First-principles data

low-density amorphous InGaZnO4 (5.53 g/cm³), O atom (bonded to 2 Ga and 1 Zn; 3.30 Å from the defect) at an O vacancy (charge 0; the missing O was bonded to 1 In, 2 Ga and 1 Zn; nearest metals Ga at 1.7 Å, Zn at 1.8 Å, In at 2.4 Å, Ga at 2.5 Å and Ga at 3.4 Å) | LAK on r2SCAN geometries (remark: such values missed their lab check; a learned potential made the glass) | quadrupole coupling C_Q of ¹⁷O: 5.03 MHz